SrSiCl$_6$ in Fm$\bar{3}$m, cubic, at the lattice parameters of BaSiCl$_6$; DFT-HSE06; average nearest-neighbor distance: 2.330 Å; mean distance d$_{avg}$ of the 6 nearest atoms from the Sr site: 3.023 Å
BaCaAl2O5 in Cm; sX-LDA; photon energy at which the absorption coefficient reaches 10 μm⁻¹: 5.243 eV; optical reflectance for 589 nm light: 10.18 %; n at 589 nm: 1.937; Im(ñ) at 589 nm: 0.000; n at 193 nm: 2.271; Im(ñ) at 193 nm: 0.219
PbZnSSe in R3m, rhombohedral; SCAN (remark: doubtful: it includes the strain energy of another functional's geometry); formation energy per atom: -0.57 eV/atom
α-Na$_2$UO$_4$, shear strain of +4.5% between the [100] and [010] directions; DD-RSH-CAM; calculated band gap: 6.01 eV